{"compound": "Li2PoBr6", "space_group": "P-31m", "method": "HSE06", "calculated bandgap [eV]": 3.48}
{"compound": "WReC", "space_group": "P63/mmc", "method": "r²SCAN", "V/N [Å3/atom]": 12.1}
{"compound": "SrMn3O4", "space_group": "I-42m", "method": "HSE06", "calculated smallest direct band-gap energy E_g,dir [eV]": 1.58}
{"compound": "scandium orthotantalate", "space_group": "I-4m2", "method": "HSE06", "magnetization M [Bohr magnetons per atom]": 0.00}
{"compound": "Y3FeO6", "space_group": "Cmc21", "method": "r²SCAN", "V/N [Å3/atom]": 13.3}
{"compound": "trevorite (diiron nickel tetraoxide)", "method": "r2SCAN+U", "magnetization M [Bohr magnetons per atom]": 1.14, "observed": "saturation moment per atom 0.343 μB (spinel)"}
{"compound": "CoNi3Ga", "space_group": "Cmmm", "method": "r²SCAN", "maximum local moment m_max [μB]": 1.95, "saturation magnetisation μ_0M_s [T]": 0.64, "absolute DOS spin polarization at E_F [%]": 53, "magnetic energy difference ΔE = E_other − E_FM (lowest-energy other order) [meV per magnetic atom]": 9.7}
{"compound": "Cs2PdI6", "space_group": "Fm-3m", "method": "r²SCAN", "calculated density [g/cc]": 4.93, "formation energy ΔE_cp relative to the most competing phases [meV atom⁻¹]": -18, "E_coh per atom [eV atom⁻¹]": 2.38}
{"compound": "Fe3Cr5S12", "space_group": "P1", "method": "r²SCAN", "maximum local moment m_max [μB]": 3.57, "saturation magnetisation μ_0M_s [T]": 0.32, "magnetic energy difference ΔE = E_other − E_FM (lowest-energy other order) [meV per magnetic atom]": -132}
{"compound": "WCoP2", "space_group": "P63/mmc", "method": "r²SCAN", "E_f [eV atom⁻¹]": -0.50}
{"compound": "ScRh6Si4", "space_group": "P-6m2", "method": "r²SCAN", "magnetization M [Bohr magnetons per atom]": 0.00}
{"compound": "Ruddlesden–Popper Sr2FeO3F", "method": "r²SCAN", "maximum local moment m_max [μB]": 3.62, "saturation magnetisation μ_0M_s [T]": 0.00, "magnetic energy difference ΔE = E_other − E_FM (lowest-energy other order) [meV per magnetic atom]": -282}
{"compound": "SrMnP2", "space_group": "P21/m", "method": "r²SCAN", "calculated density [g/cc]": 3.93, "E_coh per atom [eV atom⁻¹]": 3.93}
{"compound": "Y3Mg", "space_group": "Pm-3m", "method": "r²SCAN", "V/N [Å3/atom]": 31.0}
{"compound": "LiTl3Cl4", "space_group": "I-43m", "method": "r2SCAN+rVV10", "V/N [Å3/atom]": 26.6}
{"compound": "(P3N3Br6)(Br2)", "space_group": "P1", "method": "r2SCAN+D4", "V/N [Å3/atom]": 29.7}
{"compound": "germanium(II) telluride", "space_group": "R-3m", "method": "HSEsol", "calculated smallest direct band-gap energy E_g,dir [eV]": 0.45, "calculated density [g/cc]": 5.79, "observed": "GeTe (R3m): density 6.14 g/cm³"}
{"compound": "Sr2Pt", "space_group": "Pnnm", "method": "PBE", "magnetization M [Bohr magnetons per atom]": 0.00}
{"compound": "lead ferrotantalate", "space_group": "Amm2", "method": "r2SCAN+U", "V/N [Å3/atom]": 13.0}
{"compound": "Rb2NaAs7", "space_group": "P1", "method": "r²SCAN", "calculated density [g/cc]": 3.55, "formation energy ΔE_cp relative to the most competing phases [meV atom⁻¹]": 41, "E_coh per atom [eV atom⁻¹]": 2.66}
{"compound": "AgBa2TeO6", "space_group": "I4/m", "method": "PBE", "magnetization M [Bohr magnetons per atom]": 0.09}
{"compound": "Cs2BaEuI6", "space_group": "P21/c", "method": "PBE", "V/N [Å3/atom]": 53.7}
{"compound": "Ir6Ga2B", "space_group": "Fm-3m", "method": "PBE", "E_f [eV atom⁻¹]": -0.15}
{"compound": "V5F17", "space_group": "C2/m", "method": "r2SCAN+U", "E_f [eV atom⁻¹]": -3.08}
{"compound": "dibarium ferrite", "space_group": "I4/mmm", "system": "element: Fe", "method": "PBEsol+U+V", "average linear-response Hubbard U [eV]": 6.53, "average intersite interaction V with the ligands from linear-response theory [eV]": 1.45, "d character of the VBM (PBEsol+U+V) [%]": 8}
{"compound": "Hg3SbAsS3", "space_group": "P3", "method": "r2SCAN+rVV10", "calculated density [g/cc]": 7.14, "formation energy ΔE_cp relative to the most competing phases [meV atom⁻¹]": 55, "E_coh per atom [eV atom⁻¹]": 2.32, "observed": "Hg3SbAsS3 (tvalchrelidzeite, P21): density 7.505 g/cm³ (X-ray density)"}
{"compound": "RaBa2AsAt3", "space_group": "Pmmm", "method": "r²SCAN", "magnetization M [Bohr magnetons per atom]": 0.00}
{"compound": "cesium trifluorostannate", "space_group": "Pmmn", "method": "rev-vdW-DF2", "magnetization M [Bohr magnetons per atom]": 0.00}
{"compound": "ordered Cs1.25Na0.75Se", "space_group": "R3", "method": "PBE", "V/N [Å3/atom]": 43.3}
{"compound": "Rh2Se3", "space_group": "Pbcn", "system": "no spin", "method": "r2SCAN+rVV10", "E_f [eV atom⁻¹]": -0.52}
{"compound": "BaPdH6", "space_group": "R-3m", "method": "r²SCAN", "calculated density [g/cc]": 4.29, "formation energy ΔE_cp relative to the most competing phases [meV atom⁻¹]": 77, "E_coh per atom [eV atom⁻¹]": 2.79}
{"compound": "LiHB2O4", "space_group": "P1", "method": "r2SCAN0", "magnetization M [Bohr magnetons per atom]": 0.00}